Simulation summary

1. CsCeTe4 (P4/nbm): r2SCAN+rVV10 magnetic moment on the cerium atom 0.98 μB
2. hexagonal Y<sub>3</sub>RhAg<sub>2</sub>In<sub>3</sub> (P-62m): r²SCAN ħω_p 3.53 eV, RMS Fermi velocity 4.15 ×10⁵ m/s, ρλ 17.5 ×10⁻¹⁶ Ω m², minimum plasma energy ħω_p 2.72 eV, largest principal value of ω<sub>p</sub> 4.75 eV, figure of merit ρλ along the optimal transport axis 9.05 ×10⁻¹⁶ Ω m²
3. orthorhombic La<sub>3</sub>Cu<sub>4</sub>Ga<sub>4</sub> (Immm): r²SCAN 5d-projected local density of states at the Fermi level per eV per lanthanum atom 1.12, 4f-projected local density of states at the Fermi level per eV per lanthanum atom 0.12, 3d-projected local density of states at the Fermi level per eV per copper atom 0.14, 4s-projected local density of states at the Fermi level per eV per gallium atom 0.030, 4p-projected local density of states at the Fermi level per eV per gallium atom 0.78
4. CrFeAl (I4mm): r²SCAN Cr 3d orbital occupancy per atom 5.1, occupied Cr 3d band centre relative to E<sub>F</sub> -2.10 eV, Fe 3d orbital occupancy per atom 6.9, occupied Fe 3d band centre relative to E<sub>F</sub> -2.07 eV, Al 3p orbital occupancy per atom 2.5, occupied Al 3p band centre relative to E<sub>F</sub> -3.71 eV
5. Ag3Zn2F8 (C2/m): r2SCAN shifted to the HSE06 gap refractive index for 589 nm light polarised parallel to the b-axis 1.33, refractive index (589 nm, 8° from c) 1.68, refractive index (589 nm, nearly ⊥ bc plane) 1.75
6. monoclinic Tl<sub>3</sub>Pu<sub>2</sub>Br<sub>8</sub> (C2/m): r2SCAN+U average Bader volume per Tl atom 33.3 Å³, average Bader volume per Pu atom 23.8 Å³, average Bader volume per Br atom 41.6 Å³
7. CsPdH2 (Cmcm): r²SCAN Cs 5p orbital occupancy per atom 6.0, occupied Cs 5p band centre relative to E<sub>F</sub> -10.57 eV, Pd 4d orbital occupancy per atom 9.4, occupied Pd 4d band centre relative to E<sub>F</sub> -3.21 eV, H 1s orbital occupancy per atom 1.3, occupied H 1s band centre relative to E<sub>F</sub> -5.48 eV
8. cubic NiCo<sub>2</sub>Se<sub>4</sub> (Fd-3m): r²SCAN Ni 3d orbital occupancy per atom 8.8, occupied Ni 3d band centre relative to E<sub>F</sub> -1.74 eV, Co 3d orbital occupancy per atom 7.8, occupied Co 3d band centre relative to E<sub>F</sub> -1.79 eV, Se 4p orbital occupancy per atom 4.4, occupied Se 4p band centre relative to E<sub>F</sub> -4.05 eV
9. tetragonal LaRh<sub>2</sub>SnGe (P4/nmm), 119Sn Mössbauer spectrum: r²SCAN δ(Sn) relative to CaSnO<sub>3</sub> or SnO<sub>2</sub> 1.66 mm/s, quadrupole splitting (QS) at the Sn site 1.01 mm/s, zz component of the Sn electric-field-gradient tensor in its principal axis system -12.2 ×10²¹ V/m², (V<sub>xx</sub> − V<sub>yy</sub>)/V<sub>zz</sub> at the Sn site 0.00
10. orthorhombic Fe<sub>2</sub>(HPO<sub>3</sub>)F<sub>2</sub> (Pnma): r2SCAN+U K/G 2.13, longitudinal sound velocity 5.78 km s⁻¹, S-wave velocity V<sub>S</sub> 3.10 km s⁻¹, mean sound speed 3.46 km s⁻¹, Debye temp. 460 K, κ<sub>ph</sub>,min 1.3 W/(m·K)
11. monoclinic Y<sub>2</sub>ZnMnO<sub>6</sub> (P2<sub>1</sub>/c): r2SCAN+U bulk modulus B 189 GPa
12. ZrTi3Ru4 (Pmmm): r²SCAN modulus of rigidity (G) 107 GPa, Young's modulus 276 GPa, Poisson ratio (ν) 0.29, mass density 8.75 g/cc, bulk modulus of elasticity 216 GPa, A^U 0.39